Calculated properties

TiSi2 (Cmcm, #63), suspended 1.51 nm diameter [001]-oriented nanowire, 45 atoms per unit cell, composition Ti15Si30 | RPBE on rescaled r²SCAN geometries | g(EF), electronic density of states per atom at the Fermi level 0.425 states/(eV atom)
gas-phase ion-pair formation e⁻ + As(OH)(OiPr)2 → As(OH)(OiPr)⁻ + OiPr⁺ (rearranged) + e⁻ | PBE0-D3(BJ)//ωB97X-D3(BJ) (remark: not checked against measurements) | thermochemical reaction threshold ΔE(0 K) 8.12 eV
amorphous In-Ga-Zn oxide (In:Ga:Zn = 4:1:1), Ga atom (bonded to 4 O; 2.94 Å from the defect) at interstitial H (charge -1; as H on metal; nearest metals Zn at 1.6 Å, In at 2.4 Å, Ga at 2.9 Å, In at 3.0 Å and In at 3.0 Å) | r2SCAN (remark: not checked against measurements; a learned potential made the glass; usually not the lowest form at this charge; without the cell's charged background, about 0.2 eV higher per unit of positive charge; with the core hole its sign may differ) | initial-state gallium 1s core-electron binding energy minus its mean value in the film without defects 0.07 eV | Ga 1s binding energy shift in the initial-state approximation, relative to the same atom without the defect 0.04 eV
antiparallel bilayer of boron phosphide on WS2 sliding from AbA Ba to AbA Cb stacking, sites labeled bottom to top, uppercase for anions and lowercase for cations, strained to the same lattice parameter | rev-vdW-DF2 (remark: not checked against measurements; this method probably binds layers somewhat too strongly) | interlayer binding energy (in AbA Cb stacking) 22.44 meV/Å² | sliding barrier (out of AbA Cb stacking) 28.16 meV per unit cell | sliding barrier per area (out of AbA Cb stacking) 3.195 meV/Å² | sliding barrier (out of AbA Ba stacking) 0.30 meV per unit cell
monoclinic ZrO2, Si substitutional on Zr paired with a La substitutional on Zr, charge 0, spin 1/2, about C1 symmetry, nucleus: Si with 4 O at 1.63 to 1.69 Å, part of the defect, 3.07 Å from the atom with the most spin | HSE06 (remark: a lower, rearranged state exists) | Voronoi spin population of the atom -0.002 electrons | net s-electron spin within the atom's projector augmented-wave sphere -0.001 electrons | l = 1 component of the spin population in the atom's PAW sphere -0.002 electrons | d-orbital spin population in the atom's PAW sphere 0.001 electrons
WCl5 on clean AlN(10-10), not dissociated, surface concentration 1.08E14 cm-2 | r²SCAN+rVV10 (remark: not checked against measurements; at best metastable, as a reacted form is lower in r2SCAN+rVV10) | binding energy to the surface (negative if bound) -5.72 eV
Fd-3m diamond doped to a level of 2.8×10²¹/cm³ by replacing 1.56% of its C with Tl, periodically doped with neutral impurities, r2SCAN cell parameters from before doping, excluding SOC | r2SCAN (remark: not checked against measurements; the valence band edge is ill-defined) | calculated E − E_VBM of the second-lowest minority-spin impurity band in the gap, band average 1.24 eV | calculated bottom of the second-lowest minority-spin impurity band in the forbidden gap, referenced to the valence band top 1.09 eV | calculated top of the second-lowest minority-spin impurity band in the gap above the valence band edge 1.53 eV | fractional occupancy of the second-lowest impurity band in the band gap, minority spin 52 % | thallium fraction of the 2nd-lowest minority-spin impurity band in the gap 26 % | weight of the second-lowest minority-spin in-gap impurity band on the atoms neighboring Tl 36 %
a-InGaZnO4 (cooling rate 3 K/ps), In atom (bonded to 5 O; 2.47 Å from the defect) at an O vacancy (charge +2; the missing O was bonded to 2 In and 1 Ga; nearest metals Ga at 2.3 Å, In at 2.5 Å, Zn at 2.6 Å, In at 2.9 Å and Zn at 3.2 Å) | r2SCAN (remark: such values missed their lab check, which had only other elements; a learned potential made the glass; includes a lasting rearrangement of the glass) | ¹¹⁵In quadrupolar coupling constant C_Q 159 MHz | EFG asymmetry parameter η 0.81
bare Si0.5Ge0.5(100) in the p(2×2) buckled-dimer reconstruction, Ga atom (in C2H6Ga; bonded to 2 C, and to Ge of the surface) of reacted GaMe3 (split into C2H6Ga (on Ge) and CH3 (on Si)), adsorbed at an areal density of 0.82/nm² | r²SCAN ΔSCF on r²SCAN+rVV10 geometries (remark: its lab check passed, but had no case like this; one random arrangement of the alloy; its calibration, in a metal, may not carry over; other products may be lower) | Ga 2p3/2 core-level binding energy (CLBE, from the surface's pre-adsorption vacuum level, aligned to one measured peak) 1122.05 eV
amorphous indium zinc oxide with an atomic In:Zn ratio of 1:3, Zn atom (bonded to 5 O; 3.39 Å from the defect) at an O vacancy holding one H (charge +1; as H on metal; the missing O was bonded to 1 In and 3 Zn; nearest metals Zn at 1.8 Å, In at 2.1 Å, Zn at 2.5 Å, Zn at 2.6 Å and Zn at 2.9 Å) | r2SCAN (remark: such values missed their lab check; a learned potential made the glass; the sign means little, as η is near 1) | nuclear quadrupole coupling constant C_Q of ⁶⁷Zn -20.1 MHz | EFG asymmetry parameter η 0.94
α-cristobalite SiO2(101) with 4.9 single silanols per nm², V atom (in C4H13N2OV; bonded to 2 N and O, and to O of the surface) of the adsorbed product of the step O-V(NMe2)3* + H2O → O-V(NMe2)2(OH)* + HNMe2 (earlier: V(NMe2)4 binds at O-H and loses NMe2 as HNMe2), coverage 0.61 per nm² | PBEsol ΔSCF on r²SCAN+rVV10 geometries (remark: its lab check passed, but had no case like this; its calibration, in a metal, may not carry over; the product may have lower forms; less sure, as electrons probably drifted into a level that the hole pulls down; about the mean of a spin-split line; less sure for a transition metal in a compound) | V 2p3/2 core-level binding energy (CLBE, from the surface's pre-adsorption vacuum level, aligned to one measured peak) 520.60 eV
bare Ni(111) surface, ordered monolayer of the thiol C6H6S (R-SH → RS* + ½ H2, R = phenyl), molecules packed at 4.81 per nm², 2 to a cell | rev-vdW-DF2 (remark: this kind of calculation missed its lab check; such changes were mostly too negative) | WF shift vs. uncoated substrate -1.94 eV
rocksalt MgO, Na substitutional on Mg paired with a Li substitutional on Mg, charge 0, spin 1, about C2v symmetry, nucleus: Mg with 6 O at 2.07 to 2.15 Å, 2.15 Å from the atom with the most spin, mean of 4 alike | DD-PBE0 on HSE06 geometries (remark: HSE06, which gave the structure, may spread the hole too far; the isotropic part lacks core polarization) | ²⁵Mg isotropic hyperfine coupling constant 1.08 MHz | ²⁵Mg axial hyperfine parameter b (A∥ = a + 2b) -0.12 MHz
BeCu (Pm-3m, #221), tensile axis ∥ [111], all other σij = 0 | r2SCAN (remark: past the first instability in r2SCAN) | min. Cu-Be distance at max. stress (neighbors defined at zero strain) 2.3 Å | maximum Cu–Be bond length at peak stress (bonds as defined in the unstrained crystal) 2.89 Å | shortest interatomic distance d(Cu–Cu) at the highest stress for pairs that were neighbours before straining 2.84 Å | max. Cu-Cu interatomic distance at max. stress (zero-strain neighbor list) 2.84 Å | shortest interatomic distance d(Be–Be) at the highest stress for pairs that were neighbours before straining 2.84 Å | max. Be-Be interatomic distance at max. stress (zero-strain neighbor list) 2.84 Å
amorphous gallium zinc oxide with an atomic Ga:Zn ratio of 2:1, Zn atom (neighbours O at 1.90, 1.94 and 1.99 Å; H at 1.73 Å; nearest metal Ga at 2.63 Å; 1.73 Å from the defect) at an O vacancy with one H 2.8 Å away (charge -1; as H on metal; the missing O was bonded to 2 Ga and 1 Zn; the metals nearest to the vacant site are Ga at 1.5 Å, Ga at 1.5 Å, Zn at 2.6 Å, Ga at 3.5 Å and Zn at 3.5 Å) | r2SCAN (remark: not checked against measurements; a learned potential made the glass; metals trap two of the electrons; without the cell's charged background, about 0.2 eV higher per unit of positive charge; with the core hole its sign may differ) | initial-state zinc 1s core-electron binding energy minus its mean value in the film without defects -0.25 eV | Zn 1s binding energy shift in the initial-state approximation, relative to the same atom without the defect -0.30 eV
amorphous In-Ga oxide (In:Ga = 1:5), O atom (bonded to 1 In and 2 Ga; 3.75 Å from the defect) at an O vacancy (charge 0; the missing O was bonded to 1 In and 2 Ga; nearest metals Ga at 1.3 Å, Ga at 1.8 Å, In at 2.4 Å, Ga at 3.3 Å and Ga at 3.6 Å) | r2SCAN (remark: not checked against measurements; a learned potential made the glass; with the core hole its sign may differ) | initial-state oxygen 1s core-electron binding energy minus its mean value in the film without defects 0.07 eV | O 1s binding energy shift in the initial-state approximation, relative to the same atom without the defect 0.00 eV
Si(001)/Si2N2O system, Si dangling bond (backed by three Si, a centre of the Pb family) with N in place of the Si near the interface, 0.9 Å from interface 1 on the Si side | r2SCAN (remark: one site in one model; the same calculation in HSE06 missed its lab check) | E(0/-1) − EV, with EV of Si 0.42 eV
amorphous phase of CaMgSi2O6, reaction Mg-O + NH3 → Mg-NH2 + H-O of one molecule with one Mg-O bond, average of 3 typical bonds | r²SCAN on r²SCAN+rVV10 geometries (remark: barely checked against measurements; a learned potential made the glass; probably about 0.2 eV too low, to judge by coupled cluster on molecules; the search is unsure in glasses with a metal; many such bonds gave no path; at some sites the attacked bond doesn't fully break; at some sites the product is barely a minimum) | relative TS energy ΔETS (w.r.t. the gas-phase reactant and guest-free glass) 1.99 eV
half-reaction [SnCl2(OH)2(H2O)2](aq) + 2 H⁺(aq) + 2 e⁻ ⇌ [SnCl2(H2O)](aq) + 3 H2O | ωB97M-V/SMD//B3LYP-D4 with 12 explicit outer waters (remark: the method's mean absolute error on like measurements is 0.19 V) | standard electrode potential relative to the standard hydrogen electrode (SHE) 0.19 V
the gas-phase protolysis Mo(NH2)Cl3 + NH3 → Mo(NH2)2Cl2 + HCl | PW6B95-D3(BJ)//ωB97X-D3(BJ) (remark: the same calculation in ωB97M-V missed its lab check on transition metals' reaction enthalpies) | H(products) − H(reactants) at 298 K 59.9 kJ mol⁻¹
gas-phase ion-pair formation e⁻ + ZrF4(NCMe) → ZrF4⁻ + MeCN⁺ + e⁻, NCMe: acetonitrile | CCSD(T)//ωB97X-D3(BJ) (remark: not checked against measurements) | thermochemical reaction threshold ΔE(0 K) 12.36 eV
Zr interstitial in a-Si3N4, q = 0, cell-to-cell mean | r²SCAN+rVV10 on r²SCAN geometries (remark: not checked against measurements; a learned potential made the glass; an electronic state is unsure; the guest binds to a flaw of the glass in some cells; a lower path may be missing) | barrier for 10 Å migration out of its deepest site 5.39 eV
V_O plus 2 N replacing 2 neighboring O, near the a-SiO2/a-InGaZnO4 heterointerface, within non-crystalline InGaZnO4, 1.3 Å from interface no. 1 | HISS (remark: one site in one model; shallow levels aren't counted; the defect moves or rebonds away from this site; includes a wider rearrangement of the stack; a more oxidized form may be more stable) | stable charge state at the a-InGaZnO4 VBM 6 e
theta-Al2O3, vacancy on the Al sublattice paired with a N substitutional on O, charge -1, spin 1/2, on the Al site with 4 O at a mean 1.77 Å and the O site with 3 Al at a mean 1.79 Å, about C1 symmetry, nucleus: N with 1 O at 1.35 Å and 2 Al at 1.89 to 2.02 Å, part of the defect and with the most spin | DD-PBE0 on HSE06 geometries (remark: this charge is never the stable one) | isotropic hyperfine parameter A_iso of ¹⁴N 25.2 MHz | dipolar hyperfine coupling T of ¹⁴N (A∥ = A_iso + 2T) 31.8 MHz | ¹⁴N nuclear quadrupole coupling constant -5.87 MHz | Voronoi spin population of the atom 0.605 electrons